Simulation summary

YScTeS (space group R3m) was studied in r²SCAN, where its solar absorptance of an opaque sample equals 53 %, its visible light transmittance of a 10 nm film equals 44 %, its hyperbolic bandwidth equals 0.00 eV and its average imaginary part of the interband relative permittivity (800–2500 nm) equals 32. Within r²SCAN, Ti2Fe2CoPtAl2 (space group P-4m2) is found to have an average volume per atom of 13.0 Å^3/atom. Within r2SCAN + SOC, NbV2Se4 (space group C2/m) is found to have a MAE/V of 0.48 MJ/m³ and a MAE of 0.14 meV per magnetic atom. Mo2Fe21B6 (space group Fm-3m) was studied in r²SCAN, where its average volume per atom equals 10.4 Å^3/atom. Within r2SCAN+rVV10 shifted to the HSE06 gap, CsLuTe2 (space group P63/mmc) is found to have a calculated onset–gap separation (E_onset − E_gap) of 1.01 eV, a photon energy hν at the 10 per micron onset of direct absorption of 3.07 eV, a 589 nm absorption coefficient due to k-conserving transitions of 0.00 per μm and a maximum theoretical PV efficiency for a 0.5-micrometer-thick absorber (direct absorption only) of 3.2 %. Within HSE06, C9H15BN8 (space group P-1) is found to have a calculated smallest direct gap of 5.92 eV and a calculated electronic band gap Eg with SOC included of 5.88 eV. InAu6Mg3 (space group P2_1/m, #11) was studied in r²SCAN, where its average volume per atom equals 17.9 Å^3/atom. Na3ScCl6 (space group P21/c) was studied in HSE06, where its calculated smallest direct gap equals 5.66 eV and its calculated electronic band gap Eg with SOC included equals 5.61 eV. Within r²SCAN, the Mössbauer hyperfine parameters of 189Os in Os2FeK3O9 (space group P-3m1, #164) is found to have a δ(Os) relative to the ¹⁸⁹Ir source of -0.77 mm/s. InCsI4 (space group P2_1/c, #14) was studied in r2SCAN+rVV10, where its average net Bader charge per Cs atom equals 0.85 e, its average net Bader charge per In atom equals 1.13 e and its average net Bader charge per I atom equals -0.50 e. CuNiSb2 (space group P-3m1, #164) was studied in r²SCAN, where its optical absorption per unit volume of a small spherical particle in water between 400 and 700 nm equals 16 μm²/μm³ and its optical absorption per unit volume of a small spherical particle in water between 700 and 1350 nm equals 3.1 μm²/μm³. Within r²SCAN, TaMnPt6 (space group P4/mmm) is found to have a shortest Pt–Pt bond length of 2.76 Å, a distance between the nearest tantalum and platinum atoms of 2.76 Å and a distance between the nearest manganese and platinum atoms of 2.80 Å.